{"formula": "cubic ZrMnF₆", "case": "+1% (001) biaxial strain", "xc": "HSE", "maximum local spin moment [Bohr magnetons]": 4.480, "elastic strain energy [meV/atom]": 1.909, "average in-plane stress (tensile positive) [GPa]": 1.681}
{"formula": "tetragonal Mn₂Sr₂OSe₂F₂", "sg": "I4/mmm", "case": "at 12 gigapascals", "xc": "r²SCAN", "maximum local spin moment [Bohr magnetons]": 4.157}